First-principles data

## Ga4Si2As2TeSe3 (space group P3m1, #156)
vdW-DF3-opt2 results
theoretical density: 4.71 g cm⁻³
energy relative to the most stable decomposition products: 39 meV atom⁻¹